Calculated properties

HISS run on Ga dangling bond (back-bonds to two As and one O) near Al2O3 on In0.5Ga0.5As(001) with a cation-terminated surface, 0.5 Å into the In0.5Ga0.5As from interface 1, the upper cation-terminated (001) face of In0.5Ga0.5As against Al2O3, total charge 0, reaction: among the atoms of Ga• + NH3, a step that breaks N-H and forms Ga-H and Al-O (remark: one path at one site in one model; an end point may not be fully relaxed; not checked against measurements) finished: energy of the initial state relative to the neutral dangling bond alone and NH3 in the gas = -0.32 eV
LC-ωPBE run on Si• with Ge, O and Si back bonds near the interface of HfO2/SiO2 on Si0.5Ge0.5(001) coherently strained to Si, 0.7 Å into the Si0.5Ge0.5 from interface 1, the upper (001) face of Si0.5Ge0.5 against SiO2, total charge 0, reaction: Si• + NH3 → Si-NH2 + H (remark: one path at one site in one model; the molecule starts bonded to another atom; the released atom ends up bonded, not free; not checked against measurements) finished: energy of the initial state relative to the neutral dangling bond alone and NH3 in the gas = -1.76 eV